{"compound": "RuIr3", "space_group": "Pm-3m", "system": "(111) surface, 11.0 Å film", "method": "HSE06", "electron work function [eV]": 5.34}
{"compound": "CNNbZr", "space_group": "P3m1", "system": "O_N, 25% O-doped", "method": "LDA", "density of states within about 0.4 eV of the Fermi energy [states/eV per atom]": 0.317}